Calculated properties

gallium nitride, Fe at the Ga position next to a N monovacancy, charge +3, spin 5/2, about C3v symmetry, nucleus: Ga with 4 N at 1.94 to 1.96 Å, 4.11 Å from the atom with the most spin, mean of 3 alike by HSE → ⁶⁹Ga quadrupolar coupling constant C$_{Q}$ 3.21 MHz, EFG asymmetry parameter η 0.85, net spin within the atom's Voronoi cell 0.000 electrons